Calculations on aqueous [VO2(C3H4O4)(H2O)3]⁺ (distorted octahedral, singlet, ligand bound by 1 carboxyl O, protonated at carboxyl O ×2; ligand, in any protonation state: malonate) with ωB97M-V/SMD//B3LYP-D4 with no outer waters yield an ε_HOMO of -10.797 eV, an orbital energy of the possibly diffuse LUMO of -0.348 eV, a continuum solvation energy of -371.9 kJ/mol and an electric dipole moment μ (centre-of-mass origin) of 14.90 D.
Calculations on the uncharged aqueous species [Sr(C₂O₄)(H₂O)₆] (square antiprismatic, singlet, ligand bound by 2 carboxyl O; ligand, in any protonation state: oxalate) with ωB97M-V/SMD//B3LYP-D4 with no outer waters yield an ε_HOMO of -9.310 eV, an orbital energy of the possibly diffuse LUMO of 0.394 eV, a continuum solvation energy of -424.2 kJ/mol and a dipole magnitude of 33.46 D.
Calculations on the aqueous C₆H₁₉N₄⁺ ion (singlet, protonated at amine N; ligand, in any protonation state: triethylenetetramine) with ωB97M-V/SMD//B3LYP-D4 with no outer waters yield an ε_HOMO of -8.883 eV, an orbital energy of the possibly diffuse LUMO of 1.202 eV, a continuum solvation energy of -255.4 kJ/mol and an electric dipole moment μ (centre-of-mass origin) of 3.25 D.
Calculations on the [Fe(C₃H₄N₂)(H₂O)₅]2+ cation in aqueous media (octahedral, quintet, ligand bound by 1 ring N, protonated at ring N; ligand, in any protonation state: imidazole) with ωB97M-V/SMD//B3LYP-D4 with no outer waters yield an ε_HOMO of -8.844 eV, an orbital energy of the possibly diffuse LUMO of 0.375 eV, a continuum solvation energy of -828.9 kJ/mol and an electric dipole moment μ (centre-of-mass origin) of 7.60 D.